Calculated properties

At the Ziman's formula (on r2SCAN's electron-phonon coupling, with PBEsol's spin-orbit correction) level, rhombohedral Li5Sn2 (R-3m, rhombohedral) shows a (1/ρ)(dρ/dT) of the phonon-limited resistivity at 300 K in r2SCAN with any SOC correction of 0.379 % per K.